compound	symmetry	functional	overall single-axis fraction of the VBM spin texture (r2SCAN) [%]	r2SCAN spin splitting at the conduction band minimum [meV]	r2SCAN k-linear spin-splitting coefficient at the CBM [eV Å]	Rashba-like share of the spin pattern at the bottom of the conduction band (r2SCAN meta-GGA) [%]	fraction of the CBM spin texture along a single axis (r2SCAN) [%]	overall single-axis fraction of the CBM spin texture (r2SCAN) [%]
tetragonal Cu$_2$ZnSiTe$_4$	I-4	r2SCAN with spin-orbit coupling	50	0.000	0.26	45	69	35